First-principles data

triclinic Fe5MgO24V6 [P1, No. 1] by r2SCAN+U → volume per atom 13 Å³ per atom